Relaxed structures from a DFT study of an N vacancy near the interface of Si3N4 on GaN(1-100)

They can include metastable forms and reference structures, such as a clean host or a free molecule. Learned potentials proposed many of the starting structures, and made any amorphous part.

A periodic cell (Ga80H18N149Si50, charge -1), relaxed in r2SCAN:
297
Lattice="12.7344 0 0 0 10.3688 0 -0.7444 -0.0573 24.4299" pbc="T T T"
Ga 4.692 2.489 0.444
Ga 7.785 2.607 0.442
Ga 10.951 2.443 0.529
N 4.551 4.516 0.526
Ga 1.483 2.474 0.622
N 1.28 4.506 0.703
N 7.676 4.629 0.692
Ga 1.353 7.679 0.749
N 1.477 9.604 0.678
N 10.854 9.686 0.697
N 10.806 4.463 0.774
N 4.675 9.702 0.774
Ga 10.863 7.717 0.923
Ga 4.521 7.758 0.885
Ga 7.708 7.739 0.955
N 7.757 9.675 0.965
N 9.338 1.957 1.538
Ga 12.575 10.328 1.505
N 12.542 1.911 1.554
N 3.118 1.95 1.607
N 6.25 2.005 1.576
Ga 2.93 5.129 1.567
Ga 9.354 0.019 1.719
Ga 6.176 0.061 1.733
Ga 6.085 5.154 1.672
Ga 9.261 5.15 1.741
Ga 12.453 5.151 1.682
Ga 3.023 10.363 1.655
N 2.914 7.067 1.758
N 6.084 7.092 1.807
N 12.461 7.109 1.804
N 9.282 7.091 1.863
Ga 12.524 2.546 3.417
Ga 3.022 2.572 3.441
Ga 6.178 2.582 3.442
Ga 9.337 2.565 3.433
N 2.963 4.52 3.448
N 12.527 9.723 3.424
N 6.12 4.526 3.502
N 12.487 4.499 3.513
Ga 2.926 7.739 3.547
N 2.985 9.705 3.489
N 9.351 9.725 3.543
N 9.295 4.506 3.552
Ga 6.113 7.767 3.594
Ga 9.312 7.763 3.632
Ga 12.496 7.763 3.575
N 6.152 9.729 3.551
Ga 4.553 -0.008 4.437
Ga 7.75 -0.005 4.443
N 1.398 1.938 4.368
N 4.594 1.944 4.414
N 7.758 1.944 4.407
N 10.935 1.935 4.387
Ga 1.367 5.149 4.398
Ga 4.527 5.168 4.421
Ga 10.908 5.152 4.449
Ga 1.376 10.352 4.375
Ga 10.964 10.353 4.408
Ga 7.706 5.167 4.453
N 1.35 7.105 4.483
N 4.519 7.119 4.49
N 7.702 7.12 4.511
N 10.909 7.108 4.512
Ga 1.385 2.567 6.226
Ga 10.933 2.562 6.245
N 1.375 9.71 6.231
Ga 4.573 2.582 6.256
Ga 7.748 2.576 6.259
N 1.379 4.52 6.256
N 4.55 4.533 6.271
N 7.718 4.525 6.289
N 10.909 4.513 6.292
Ga 10.909 7.747 6.324
Ga 1.361 7.751 6.294
Ga 4.538 7.763 6.308
Ga 7.716 7.76 6.326
N 4.548 9.719 6.271
N 7.746 9.715 6.269
N 10.949 9.707 6.257
Ga 2.951 -0.013 7.172
Ga 6.149 -0.004 7.16
N -0.2 1.926 7.184
N 2.974 1.943 7.183
N 9.344 1.932 7.19
N 6.158 1.951 7.21
Ga -0.217 5.143 7.189
Ga 2.963 5.164 7.2
Ga 6.134 5.171 7.218
Ga 9.31 5.151 7.216
N 2.949 7.118 7.222
N 6.125 7.125 7.243
N 9.305 7.105 7.235
N 12.507 7.099 7.217
Ga -0.197 10.34 7.18
Ga 9.349 10.345 7.159
Ga -0.192 2.542 9.041
Ga 2.982 2.592 9.027
Ga 9.344 2.56 9.042
N -0.211 4.494 9.03
Ga -0.243 7.732 9.039
Ga 2.953 7.764 9.043
N -0.183 9.688 9.022
N 2.961 9.72 9.01
N 6.153 9.733 8.975
N 9.341 9.688 8.977
Ga 6.164 2.602 9.062
N 2.985 4.541 9.052
N 6.144 4.545 9.062
N 9.291 4.508 9.061
Ga 9.284 7.733 9.068
Ga 6.132 7.778 9.072
Ga 4.568 0.04 9.87
Ga 7.756 -0.011 9.873
Ga 10.91 5.101 9.945
N 1.351 7.1 9.947
N 10.889 7.054 9.937
Ga 10.933 10.295 9.903
N 1.418 1.916 9.987
N 10.947 1.882 9.965
N 4.555 2 10.007
N 7.762 1.953 9.998
Ga 1.377 5.14 9.959
Ga 4.575 5.184 10.017
Ga 7.709 5.163 10.043
N 4.534 7.137 9.987
N 7.694 7.115 10.039
Ga 1.396 10.329 9.989
N 7.758 9.691 11.643
N 4.617 9.787 11.644
N 10.946 9.59 11.686
Ga 1.461 2.531 11.83
Ga 10.976 2.462 11.821
N 10.901 4.405 11.751
N 1.408 4.476 11.784
Ga 10.832 7.647 11.761
Ga 1.299 7.74 11.754
Ga 4.489 7.829 11.79
Ga 7.8 2.603 11.86
Ga 4.568 2.681 11.87
N 4.609 4.629 11.888
N 7.658 4.556 11.909
Ga 7.651 7.766 11.9
N 1.434 9.698 11.853
Ga 6.226 0.053 12.553
N -0.303 6.965 12.634
Ga 9.361 10.15 12.624
N -0.094 1.854 12.744
N 6.175 1.976 12.651
Ga -0.235 4.964 12.709
N 2.856 7.112 12.717
Ga -0.229 10.25 12.746
Ga 3.139 -0.026 12.766
N 9.385 1.741 12.79
Ga 9.334 4.965 12.79
Ga 2.942 5.177 12.771
N 9.271 6.947 12.773
N 6.002 7.378 12.948
N 3.038 1.939 12.973
Ga 6.119 5.311 13.057
H 6.165 2.158 13.657
N 3.841 9.184 14.15
H 11.97 9.894 14.134
Si 2.672 7.997 14.247
N 8.969 9.207 14.214
N -0.306 4.04 14.347
Si -0.293 7.417 14.305
N 9.301 3.891 14.374
N 3.16 4.36 14.425
Si 5.449 8.568 14.384
N 6.374 9.98 14.382
Si 9.585 2.199 14.512
Si -0.097 2.38 14.456
Si 9.28 7.548 14.454
Si 2.917 2.669 14.647
N 1.055 8.452 14.623
N 6.011 5.018 15.007
N 10.887 7.512 14.97
N 11.173 1.781 15.122
Si 7.883 10.051 15.195
N 1.41 2.133 15.385
N 0.303 6.277 15.414
Si 4.469 4.436 15.539
N 8.421 6.332 15.507
H 11.174 0.87 15.567
N 8.591 1.239 15.629
N 2.885 7.177 15.715
N 4.282 2.66 15.795
N 5.561 7.591 15.786
Si 9.186 4.69 15.864
Si -0.35 4.817 15.853
H 10.944 7.302 15.961
Si 6.756 6.325 16.057
Si 1.275 7.437 16.106
H 7.331 3.528 16.5
N 10.786 4.858 16.513
N 7.697 9.05 16.553
Si 4.184 7.119 16.747
H 6.718 8.827 16.706
N 2.242 0.082 16.881
N 8.272 3.565 16.894
N 4.241 5.373 17.009
Si 1.629 1.728 17.131
H 1.601 4.835 17.11
N 0.656 4.483 17.23
Si 8.673 1.888 17.308
Si 4.44 2.238 17.46
N 0.802 7.996 17.585
H 9.921 9.759 17.569
Si 1.055 9.699 17.848
N 6.592 6.266 17.919
N 12.059 9.927 17.945
N 4.806 0.596 18.012
Si 8.549 9.465 17.955
N 2.862 2.492 18.122
Si 10.876 5.343 18.128
Si 3.45 9.833 18.104
N 5.638 3.303 18.214
N 3.834 8.078 18.152
N 7.762 0.672 18.3
N 0.244 1.973 18.253
N 10.122 2.106 18.289
Si 5.346 5.103 18.283
N 10.917 7.037 18.31
Si 12.098 8.205 18.501
Si 11.517 1.022 18.724
Si 0.378 3.668 18.721
Si 6.231 0.291 19.026
N 9.349 5.131 18.982
H 2.272 6.245 19.035
N 8.474 8.074 18.967
N 11.595 4.222 19.232
N 2.11 9.841 19.225
Si 6.869 7.522 19.287
Si 9.992 3.519 19.424
Si 9.55 6.837 19.401
N 6.06 9.024 19.397
Si 3.391 7.026 19.563
N 4.733 5.849 19.756
Si 2.78 2.833 19.853
Si 5.843 2.786 19.884
N 1.576 4.09 19.904
H 7.536 4.404 19.907
N -0.115 8.369 20.103
H 5.397 8.966 20.168
N 11.039 0.392 20.367
N 6.062 1.196 20.497
N 4.342 3.241 20.459
Si 1.514 8.945 20.518
N 7 3.842 20.572
N 9.486 2.833 20.943
N 2.182 1.763 21.012
N 10.019 6.891 21.008
N 6.891 7.243 21.006
N 2.763 7.866 20.987
H -0.609 3.358 21.064
Si 4.712 4.759 21.133
H 10.734 6.185 21.207
Si 11.942 9.506 21.212
H 6.725 6.3 21.316
H 2.856 1.105 21.381
N -0.585 2.424 21.445
Si 10.636 1.676 21.539
Si 1.692 4.83 21.479
N 0.799 9.841 21.79
Si 8.05 3.25 21.871
N 3.278 5.066 21.907
Si 0.973 2.169 22.16
N 0.978 6.194 22.249
Si 5.925 1.046 22.302
Si 9.814 7.822 22.389
Si 6.931 8.31 22.437
H 11.435 3.731 22.52
N 8.544 9.032 22.63
N 11.032 9.042 22.565
N 1.159 3.771 22.689
N 5.543 4.913 22.674
Si 2.168 7.432 22.674
N 5.737 9.649 22.653
N 7.167 2.124 22.901
N 8.419 4.627 22.852
N 11.366 4.684 22.869
N 10.162 1.315 23.19
N 4.504 1.382 23.31
Si 0.245 5.06 23.409
Si 4.006 5.353 23.41
Si 1.418 9.903 23.393
Si 9.867 10.016 23.391
Si 4.032 10.076 23.439
Si 6.966 5.363 23.511
N 1.037 1.261 23.581
Si 9.915 5.134 23.591
N 3.556 6.96 23.634
N 6.868 7.065 23.641
N 9.916 6.801 23.724
H -0.061 6.599 24.097
H 6.944 9.869 24.407

A periodic cell (Ga80H18N149Si50, charge +2, net moment 1 μB), relaxed in r2SCAN:
297
Lattice="12.7344 0 0 0 10.3688 0 -0.7444 -0.0573 24.4299" pbc="T T T"
Ga 4.654 2.424 0.414
Ga 7.748 2.623 0.457
N 4.514 4.474 0.535
Ga 10.887 2.479 0.57
Ga 1.333 2.507 0.655
N 1.23 4.553 0.701
N 7.658 4.646 0.685
N 1.289 9.543 0.672
N 4.618 9.678 0.663
N 10.797 9.722 0.741
N 10.774 4.483 0.762
Ga 1.218 7.613 0.93
Ga 4.452 7.758 0.89
Ga 10.793 7.741 0.99
Ga 7.664 7.751 0.958
N 7.708 9.681 0.96
N 3.015 1.926 1.493
N 6.191 1.994 1.548
N 9.279 1.975 1.55
Ga 2.944 10.344 1.543
N 12.46 1.919 1.617
Ga 2.895 5.12 1.594
Ga 6.119 0.052 1.729
Ga 6.073 5.145 1.694
Ga 12.385 5.136 1.726
Ga 12.436 10.343 1.673
Ga 9.274 0.043 1.761
Ga 9.23 5.155 1.763
N 2.864 7.072 1.759
N 6.027 7.087 1.768
N 9.226 7.096 1.872
N 12.37 7.086 1.871
Ga 2.966 2.546 3.409
Ga 6.13 2.573 3.443
N 2.924 4.498 3.43
N 2.925 9.709 3.399
Ga 9.288 2.568 3.469
Ga 12.467 2.552 3.488
N 6.087 4.516 3.495
N 12.447 4.497 3.533
N 6.096 9.717 3.52
N 12.467 9.703 3.489
N 9.261 4.506 3.555
Ga 2.893 7.744 3.57
Ga 6.07 7.754 3.589
N 9.302 9.723 3.554
Ga 12.44 7.745 3.655
Ga 9.261 7.762 3.66
N 1.363 1.928 4.358
N 4.535 1.932 4.372
N 7.702 1.936 4.399
N 10.878 1.929 4.411
Ga 1.335 5.138 4.421
Ga 4.49 5.153 4.428
Ga 1.348 10.346 4.39
Ga 4.494 10.351 4.41
Ga 10.863 5.147 4.486
Ga 7.67 5.161 4.472
N 1.321 7.096 4.486
N 4.48 7.108 4.474
N 7.651 7.112 4.503
N 10.85 7.1 4.537
Ga 7.692 10.357 4.453
Ga 10.895 10.352 4.466
Ga 1.359 2.558 6.241
Ga 4.533 2.57 6.246
N 1.35 9.7 6.222
N 4.507 9.71 6.235
Ga 7.709 2.568 6.271
Ga 10.895 2.557 6.282
N 1.351 4.509 6.256
N 4.52 4.521 6.258
N 7.689 4.515 6.288
N 10.878 4.505 6.307
Ga 1.335 7.741 6.315
Ga 4.508 7.753 6.31
Ga 7.678 7.751 6.335
N 7.707 9.705 6.261
N 10.911 9.695 6.28
Ga 10.869 7.739 6.359
Ga 6.108 -0.013 7.154
N 2.946 1.932 7.176
N 6.115 1.941 7.194
N 9.302 1.922 7.194
N 12.508 1.917 7.182
Ga 9.277 5.143 7.235
Ga 12.491 5.135 7.205
Ga 2.938 5.154 7.208
Ga 6.103 5.16 7.223
N 2.924 7.107 7.217
N 6.09 7.114 7.234
N 9.264 7.096 7.24
N 12.479 7.091 7.217
Ga 2.925 10.347 7.176
Ga 9.307 10.338 7.176
Ga 12.512 10.332 7.191
Ga 2.964 2.584 9.03
N -0.226 4.486 9.035
N 2.967 4.532 9.048
Ga -0.262 7.725 9.047
Ga 2.935 7.756 9.045
N -0.198 9.681 9.021
N 2.944 9.711 9.002
N 6.129 9.725 8.962
N 9.319 9.679 8.979
Ga -0.209 2.535 9.051
Ga 6.14 2.593 9.061
Ga 9.321 2.553 9.054
N 6.126 4.535 9.056
N 9.274 4.5 9.068
Ga 9.262 7.726 9.08
Ga 6.111 7.77 9.071
Ga 4.55 0.034 9.867
Ga 7.732 -0.017 9.869
N 10.872 7.048 9.938
N 1.335 7.092 9.943
Ga 10.916 10.29 9.901
N 1.403 1.909 9.987
N 7.737 1.946 9.994
N 10.929 1.876 9.964
N 4.536 1.992 10.002
Ga 1.364 5.133 9.964
Ga 10.895 5.095 9.953
Ga 4.559 5.177 10.014
Ga 7.691 5.156 10.044
N 4.516 7.128 9.977
N 7.672 7.106 10.036
Ga 1.383 10.323 9.99
N 7.751 9.687 11.636
N 4.613 9.781 11.639
Ga 1.294 7.737 11.748
N 10.942 9.59 11.681
Ga 1.456 2.527 11.83
Ga 10.972 2.461 11.821
N 10.899 4.404 11.759
N 1.404 4.472 11.789
Ga 10.832 7.648 11.762
Ga 4.486 7.824 11.776
Ga 7.791 2.601 11.856
Ga 4.563 2.677 11.863
N 4.605 4.624 11.882
N 7.658 4.553 11.909
Ga 7.648 7.764 11.892
N 1.431 9.694 11.852
Ga 6.223 0.058 12.541
N 6.168 1.977 12.647
N -0.3 6.971 12.646
Ga 9.355 10.153 12.609
Ga -0.236 4.968 12.711
N 2.854 7.108 12.704
Ga -0.233 10.248 12.738
Ga 3.138 -0.031 12.761
N 9.38 1.743 12.789
N -0.095 1.852 12.751
Ga 9.331 4.966 12.792
Ga 2.942 5.172 12.767
N 9.271 6.949 12.771
N 6 7.376 12.935
N 3.038 1.933 12.975
Ga 6.123 5.304 13.033
H 6.158 2.155 13.654
N 3.854 9.18 14.149
H 11.974 9.87 14.125
Si 2.685 7.993 14.224
N 8.981 9.219 14.208
Si -0.287 7.44 14.312
Si 5.469 8.567 14.35
N 9.316 3.892 14.386
N -0.287 4.045 14.358
N 3.18 4.351 14.424
Si 9.294 7.561 14.441
N 6.381 9.987 14.374
Si 9.593 2.201 14.504
Si -0.093 2.38 14.456
Si 2.931 2.661 14.638
N 1.077 8.461 14.636
N 6.039 5.005 14.995
N 10.893 7.53 14.978
N 11.179 1.781 15.131
Si 7.889 10.059 15.181
N 1.427 2.126 15.394
N 0.293 6.304 15.444
H 11.18 0.839 15.508
Si 4.496 4.427 15.522
N 8.452 6.333 15.504
N 8.596 1.25 15.634
N 2.907 7.14 15.68
N 4.292 2.656 15.811
Si -0.338 4.83 15.85
N 5.609 7.588 15.754
Si 9.208 4.699 15.864
Si 6.791 6.318 16.016
H 10.945 7.286 15.959
Si 1.31 7.443 16.095
N 10.801 4.871 16.537
N 7.718 9.059 16.548
H 7.359 3.571 16.628
Si 4.229 7.116 16.668
H 6.745 8.814 16.701
N 2.296 0.083 16.913
N 8.324 3.583 16.958
N 4.298 5.38 16.997
Si 1.665 1.723 17.114
H 1.637 4.818 17.078
N 0.688 4.481 17.216
Si 8.709 1.885 17.297
Si 4.468 2.231 17.462
H 9.975 9.79 17.513
N 0.897 8.002 17.605
N 6.662 6.266 17.905
Si 8.608 9.482 17.915
Si 1.129 9.702 17.887
N 4.865 0.595 18.022
N 12.127 9.921 17.981
Si 10.896 5.369 18.139
N 3.907 8.089 18.079
Si 3.519 9.839 18.099
N 2.893 2.458 18.158
Si 5.415 5.106 18.249
N 7.821 0.672 18.314
N 0.278 1.963 18.251
N 10.16 2.096 18.305
N 5.639 3.303 18.254
N 11.003 7.05 18.34
Si -0.549 8.204 18.485
Si 11.557 1.029 18.701
Si 0.383 3.655 18.672
H 2.351 6.178 18.899
Si 6.294 0.28 19.017
N 8.565 8.109 18.952
N 9.396 5.206 19.077
N 11.613 4.218 19.219
Si 6.97 7.517 19.245
N 2.201 9.839 19.277
Si 9.987 3.538 19.403
Si 9.654 6.915 19.446
Si 3.477 6.981 19.371
N 6.132 9.008 19.416
N 4.792 5.845 19.723
Si 2.772 2.76 19.878
Si 5.796 2.791 19.909
N 1.569 4.029 19.901
H 7.444 4.441 19.922
N 0.002 8.378 20.101
H 5.416 8.919 20.131
N 11.132 0.406 20.419
N 6.094 1.211 20.486
N 4.301 3.251 20.555
N 6.904 3.921 20.621
Si 1.633 8.903 20.556
N 2.908 7.784 20.835
N 9.426 2.836 20.91
H 12.044 3.39 20.853
N 10.296 7.11 21.019
N 7.057 7.223 20.979
N 2.092 1.718 21.063
Si 4.804 4.801 21.112
H 11.064 6.444 21.144
Si 12.041 9.506 21.163
H 7.217 6.271 21.277
N 12.071 2.555 21.425
Si 1.672 4.728 21.432
H 2.723 1.036 21.463
Si 10.598 1.72 21.544
Si 8.034 3.305 21.87
N 3.28 5.231 21.856
N 0.949 9.584 21.97
Si 0.851 2.208 22.143
N 0.999 6.168 22.174
Si 2.592 6.848 22.217
Si 6.005 1.07 22.256
H 11.483 3.82 22.418
Si 7.123 8.301 22.391
Si 10.039 7.885 22.476
N 8.759 9.059 22.594
N 5.974 9.66 22.634
N 1.243 3.75 22.738
N 5.526 4.949 22.712
N 8.44 4.699 22.826
N 11.318 9.26 22.782
N 7.16 2.19 22.906
N 11.412 4.736 22.874
N 4.522 1.296 23.244
N 10.114 1.395 23.204
Si 0.281 5.056 23.417
Si 4.318 9.957 23.372
N 0.522 1.303 23.543
Si 4.034 5.301 23.489
Si 6.986 5.396 23.525
Si 0.316 10.008 23.463
Si 9.88 10.111 23.463
Si 9.95 5.17 23.588
N 3.498 6.933 23.638
N 6.971 7.102 23.623
N 10.059 6.843 23.762
H 0.133 6.777 24.026
H 6.922 9.875 24.4

A periodic cell (Ga80H18N149Si50, charge +3), relaxed in r2SCAN:
297
Lattice="12.7344 0 0 0 10.3688 0 -0.7444 -0.0573 24.4299" pbc="T T T"
Ga 4.616 2.47 0.408
Ga 7.739 2.607 0.443
Ga 1.327 2.397 0.519
N 4.487 4.502 0.487
Ga 10.877 2.447 0.568
N 4.619 9.632 0.627
N 1.186 4.531 0.651
N 7.634 4.622 0.669
N 1.277 9.528 0.719
N 10.813 9.676 0.735
N 10.747 4.437 0.773
Ga 1.209 7.588 0.939
Ga 4.422 7.694 0.867
Ga 7.651 7.725 0.956
Ga 10.791 7.689 1.01
N 7.708 9.663 0.955
N 2.994 1.903 1.432
N 9.266 1.94 1.532
N 6.163 1.978 1.509
Ga 2.913 10.323 1.542
N 12.472 1.888 1.558
Ga 2.864 5.096 1.558
Ga 6.037 5.127 1.663
Ga 12.37 5.099 1.719
N 6.011 7.072 1.748
Ga 12.454 10.311 1.669
Ga 6.137 0.05 1.759
Ga 9.286 0.013 1.766
Ga 9.201 5.125 1.763
N 2.852 7.044 1.768
N 12.358 7.044 1.875
N 9.211 7.069 1.864
Ga 2.943 2.531 3.384
Ga 6.115 2.565 3.434
N 2.904 4.476 3.398
N 2.928 9.69 3.385
Ga 9.28 2.547 3.463
Ga 12.469 2.527 3.456
N 6.071 4.502 3.47
N 9.246 4.483 3.549
N 12.438 4.467 3.52
N 6.087 9.695 3.511
N 9.298 9.697 3.549
N 12.46 9.68 3.485
Ga 2.884 7.72 3.57
Ga 6.055 7.726 3.581
Ga 9.252 7.736 3.661
Ga 12.431 7.72 3.657
N 1.354 1.903 4.336
N 4.517 1.916 4.342
N 7.687 1.915 4.378
N 10.877 1.908 4.384
Ga 1.325 5.117 4.411
Ga 4.472 5.133 4.411
Ga 1.341 10.322 4.386
Ga 4.483 10.337 4.409
Ga 7.653 5.141 4.465
Ga 10.854 5.123 4.48
N 1.313 7.076 4.482
N 4.471 7.088 4.468
N 7.637 7.094 4.492
N 10.839 7.077 4.532
Ga 7.689 10.338 4.453
Ga 10.894 10.331 4.464
Ga 1.351 2.542 6.229
Ga 4.522 2.556 6.234
N 1.344 4.492 6.243
N 4.51 4.505 6.241
N 1.347 9.682 6.214
N 4.502 9.695 6.226
Ga 10.892 2.54 6.269
Ga 7.701 2.553 6.263
N 7.679 4.5 6.278
N 10.872 4.487 6.297
Ga 1.327 7.724 6.315
Ga 4.501 7.736 6.309
Ga 7.67 7.734 6.333
N 7.701 9.688 6.253
N 10.906 9.678 6.274
Ga 10.862 7.722 6.359
N 2.938 1.917 7.162
N 6.106 1.927 7.179
N 9.296 1.908 7.178
N 12.502 1.902 7.17
Ga 2.93 5.14 7.201
Ga 6.094 5.146 7.216
Ga 9.27 5.129 7.23
Ga 12.485 5.12 7.201
N 2.917 7.093 7.214
N 6.083 7.099 7.23
N 9.256 7.081 7.237
N 12.471 7.076 7.216
Ga 2.919 10.332 7.172
Ga 6.102 10.342 7.15
Ga 9.302 10.323 7.172
Ga 12.508 10.317 7.187
Ga -0.213 2.526 9.044
Ga 9.318 2.544 9.045
Ga 2.959 2.573 9.022
N -0.231 4.476 9.03
N 2.961 4.521 9.041
N 6.122 4.526 9.049
Ga -0.265 7.715 9.048
Ga 2.929 7.745 9.045
N -0.2 9.671 9.015
N 2.94 9.701 8.997
N 6.125 9.714 8.956
N 9.316 9.67 8.974
Ga 6.134 2.583 9.052
N 9.273 4.491 9.062
Ga 9.259 7.716 9.08
Ga 6.106 7.759 9.069
Ga 4.546 0.024 9.864
N 10.87 7.043 9.944
N 1.33 7.085 9.947
Ga 7.729 10.344 9.863
Ga 10.914 10.284 9.896
N 1.398 1.901 9.981
N 7.733 1.939 9.983
N 10.925 1.871 9.959
N 4.531 1.983 9.992
Ga 1.359 5.125 9.962
Ga 7.689 5.149 10.038
Ga 10.892 5.09 9.954
Ga 4.554 5.169 10.006
N 4.511 7.12 9.977
N 7.668 7.099 10.034
Ga 1.38 10.315 9.987
N 7.751 9.686 11.632
N 4.61 9.774 11.636
N 10.943 9.591 11.678
Ga 1.454 2.525 11.824
Ga 10.971 2.464 11.816
Ga 7.788 2.599 11.847
N 10.9 4.407 11.766
N 1.4 4.471 11.79
Ga 10.836 7.648 11.77
Ga 1.292 7.733 11.753
Ga 4.483 7.818 11.777
Ga 4.561 2.671 11.853
N 4.602 4.619 11.875
N 7.662 4.55 11.906
Ga 7.647 7.763 11.889
N 1.43 9.69 11.852
Ga 6.22 0.055 12.534
N 6.166 1.974 12.637
Ga 9.355 10.161 12.599
Ga -0.236 4.973 12.719
N -0.297 6.978 12.671
N 2.851 7.107 12.714
Ga -0.234 10.251 12.733
N 9.379 1.754 12.788
N -0.097 1.858 12.752
Ga 9.33 4.97 12.799
Ga 2.942 5.17 12.764
N 9.27 6.955 12.779
Ga 3.138 10.332 12.759
N 6 7.374 12.936
N 3.037 1.928 12.965
Ga 6.124 5.301 13.018
H 6.155 2.155 13.643
H 11.982 9.861 14.121
Si 2.689 7.992 14.236
N 3.857 9.178 14.155
N 8.994 9.238 14.205
Si -0.283 7.455 14.339
N 9.331 3.907 14.408
N -0.277 4.057 14.378
N 3.183 4.346 14.421
Si 9.296 7.576 14.445
Si 5.472 8.567 14.351
N 6.385 9.987 14.369
Si 9.598 2.213 14.499
Si -0.091 2.387 14.456
Si 2.938 2.654 14.625
N 1.085 8.471 14.669
N 6.046 5.002 14.977
N 10.89 7.543 14.995
N 11.181 1.784 15.131
Si 7.892 10.075 15.168
N 1.434 2.111 15.387
H 11.181 0.827 15.467
Si 4.509 4.415 15.509
N 0.285 6.329 15.494
N 8.454 6.344 15.515
N 8.594 1.273 15.632
N 2.916 7.135 15.691
N 4.303 2.641 15.789
N 5.619 7.591 15.764
Si 9.22 4.721 15.881
Si -0.332 4.842 15.869
Si 6.787 6.305 15.998
H 10.94 7.265 15.966
Si 1.327 7.456 16.125
N 7.737 9.073 16.536
N 10.806 4.909 16.571
Si 4.239 7.105 16.678
H 6.773 8.782 16.676
H 7.366 3.656 16.822
N 2.318 0.066 16.939
N 8.365 3.617 17.022
N 4.33 5.366 16.985
Si 1.677 1.71 17.097
H 1.638 4.81 17.095
N 0.688 4.474 17.234
Si 8.719 1.902 17.289
Si 4.476 2.212 17.436
H 10.001 9.803 17.495
N 0.965 8.006 17.667
N 6.68 6.244 17.912
Si 8.628 9.507 17.888
Si 1.17 9.723 17.944
N 4.88 0.576 18.006
N 12.16 9.913 18.011
N 2.901 2.448 18.133
N 3.91 8.048 18.107
Si 3.55 9.803 18.117
N 0.286 1.943 18.248
N 5.665 3.28 18.214
Si 5.426 5.084 18.249
Si 10.945 5.386 18.177
N 7.842 0.683 18.303
N 10.176 2.11 18.29
N 11.079 7.069 18.416
Si -0.468 8.219 18.519
Si 11.545 1.029 18.677
Si 0.396 3.635 18.685
H 2.398 6.046 18.75
N 8.581 8.133 18.934
Si 6.314 0.256 18.973
N 11.626 4.209 19.234
N 9.445 5.265 19.16
Si 6.994 7.499 19.21
N 2.248 9.845 19.33
Si 9.997 3.54 19.404
Si 3.435 6.872 19.358
Si 9.666 6.958 19.425
N 6.156 8.986 19.376
N 4.787 5.775 19.734
Si 2.777 2.711 19.856
Si 5.826 2.766 19.86
N 1.573 3.98 19.921
H 7.451 4.452 19.936
H 5.381 8.879 20.023
N 0.04 8.511 20.203
N 10.882 0.302 20.353
N 6.128 1.176 20.449
N 4.322 3.15 20.512
N 6.924 3.872 20.594
Si 1.695 8.907 20.622
H 12.041 3.3 20.841
N 2.796 7.603 20.772
N 9.425 2.833 20.907
N 2.121 1.613 21.031
H 11.299 6.877 21.028
N 7.163 7.188 20.958
N 10.473 7.495 20.955
Si 11.453 9.211 20.965
Si 4.715 4.716 21.117
N 12.067 2.363 21.227
H 6.79 6.299 21.263
Si 10.541 1.648 21.493
Si 1.682 4.691 21.469
H 2.847 1.131 21.551
Si 8.015 3.275 21.847
N 3.248 5.027 21.895
Si 0.822 2.075 22.036
Si 5.99 1.065 22.177
N 0.918 6.059 22.242
H 11.338 3.74 22.304
Si 2.218 7.247 22.374
Si 7.147 8.249 22.384
N 1.572 8.958 22.422
Si 10.018 7.846 22.578
N 8.775 9.037 22.632
N 5.941 9.609 22.609
N 1.134 3.605 22.689
N 5.506 4.981 22.677
N 11.379 9.201 22.748
N 11.325 4.598 22.839
N 8.405 4.652 22.826
N 7.129 2.151 22.884
N 4.476 1.266 23.177
N 10.111 1.365 23.178
N 0.557 1.086 23.383
Si 0.207 4.881 23.366
Si 3.958 5.352 23.399
Si 0.433 9.776 23.433
Si 6.953 5.367 23.505
Si 4.515 10.003 23.531
Si 9.935 10.096 23.483
Si 9.902 5.068 23.594
N 3.414 6.971 23.58
N 6.974 7.08 23.617
N 10.054 6.743 23.767
H 0.16 7.019 23.953
H 6.991 9.878 24.405
